Within an optimally tuned hybrid (PBE-based), rhombohedral La2LiAsO6 in R-3 is found to have a tuned fraction of short-range exact exchange of 25.0 % and a Wannier function spread (tuning orbital) of 1.30 Å².
Within an optimally tuned hybrid (PBE-based), Y2WO6 in P2/c is found to have a tuned fraction of short-range exact exchange of 25.7 % and a Wannier function spread (tuning orbital) of 1.22 Å².